Computed values

Calculations on Ta2Nb2WC5 (R-3m) (+2% (0001) biaxial strain) with DFT-PBEsol (remark: doubtful: the k-mesh, or the interpolation on it, may be too coarse) yield a density of states within about 0.2 eV of the Fermi level of 0.382 states/eV per atom.